formula, symmetry, functional, wavenumber of the lowest-lying optical phonon at the Brillouin zone centre (negative if imaginary) [cm⁻¹]
In4S3Sb2, "P-3m1, No. 164", r²SCAN+D3(BJ), 22.77